DFT results

Crystal, Case, Theory, Remark, Shortest Pd-Cu distance from the solute [Å], Shortest Pd-O distance from the solute [Å], Bader charge of the Pd solute [e], Voronoi volume of the Pd solute [Å³]
Pd at the Cu(111)/α-quartz SiO2(0001) coincidence interface with O-terminated SiO2, "energetically preferred site, 0.66 nm² of interface per solute atom, 4:1 surface cells matched at 0°, mismatch strain of 2.8% and 2.8% taken up by SiO2", r2SCAN, "an idealized interface, with no sites tried inside the SiO2", 2.51, 3.12, -0.38, 13.8